2L PtS2 with antiparallel AbC-AcB stacking order (vertical pressure Pz = 4 GPa, site labels in bottom-up order, uppercase anions) was studied in HSE06 on r2SCAN+rVV10 geometries (remark: not checked against measurements), where its atom-averaged electrostatic potential of the upper layer minus that of the lower layer equals 153.2 mV.